Simulation summary

OsAl [Pm-3m], interstitial I, I takes a site of Al and pushes that atom out, under 1 bar each of HI and H2, if no compound forms by r2SCAN meta-GGA (remark: not checked against measurements; the lowest interstitial has a host atom off its site, which may take a high barrier to reach; the small cell strains the interstitial, raising its energy) => log10 of the solubility in I atoms per host atom (100 °C) -147.3, log10 of the solubility in I atoms per host atom (400 °C) -83.9, log10 of the solubility in I atoms per host atom (800 °C) -54.4